DFT results

With r2SCAN+SOC, we obtain for a neutral rhodium-on-gallium antisite (5-fold site) in ordered CaRh₂In₀.₅Ga₁.₅ (P4̄m2, No. 115) (30-atom supercell) an electronic density of states near the Fermi level (within about 0.4 eV) of 0.497 states/eV per atom. With SCAN+rVV10, we obtain for an arsenic-on-antimony substitution (next to 2 Sb and 4 Sn) in SnSb₃ (Pmm2, No. 25) (1 of 24 replaced) (remark: doubtful: the cells may differ in a second way, such as a distortion that only some of them made, so their differences needn't come from the stated change) an electronic density of states near the Fermi level (within about 0.4 eV) of 0.456 states/eV per atom. With GGA-PBEsol, we obtain for the neutral nitrogen vacancy (site 1 of 2) in CaLaN₄ (C2, No. 5) (24-atom supercell) an electronic density of states near the Fermi level (within about 0.4 eV) of 0.427 states/eV per atom. Calculations on Ga substituting for Cu in La2CuO4 (Cmce) (1 in 4) with r2SCAN+SOC yield an electronic density of states near the Fermi level (within about 0.4 eV) of 0.080 states/eV per atom. With HISS, we obtain for a gold-on-silver substitution (next to 6 Ag and 6 Al) in NiAg₂Al₅ (R3m, No. 160) (1 of 8 replaced) an electronic density of states near the Fermi level (within about 0.4 eV) of 0.280 states/eV per atom. Calculations on In substituting for Ag in Pd5AgP (P4/mmm) (1 in 4) with r2SCAN+SOC yield an electronic density of states near the Fermi level (within about 0.4 eV) of 0.440 states/eV per atom. With AM05, we obtain for Hf₂NbIr₉ (P3̄m1, No. 164) an electronic density of states near the Fermi level (within about 0.4 eV) of 0.575 states/eV per atom and a mixing energy relative to NbIr₃ and HfIr₃ in the Pm3̄m structure of -12.71 meV atom⁻¹. Calculations on an iodine-on-selenium substitution in V₂Se (P4/nmm, No. 129) (1 of 8 replaced) with HISS yield an electronic density of states near the Fermi level (within about 0.4 eV) of 0.524 states/eV per atom.